{"formula": "Mn₇Ni", "sg": "No. 47", "case": "+4.5% biaxial strain in the (001) plane", "xc": "r2SCAN", "remark": "doubtful", "average DOS within approximately ±0.2 eV of the Fermi level [states/eV per atom]": 0.857, "spin polarization ratio near the Fermi energy [%]": 0.96, "largest atomic spin magnetic moment [Bohr magnetons]": 2.992}
{"formula": "Ag₂BiSbO₄", "sg": "No. 5", "case": "on the lattice of K2BiSbO4", "xc": "GW (G₀W₀@HSE06)", "theoretical bandgap energy [eV]": 2.50}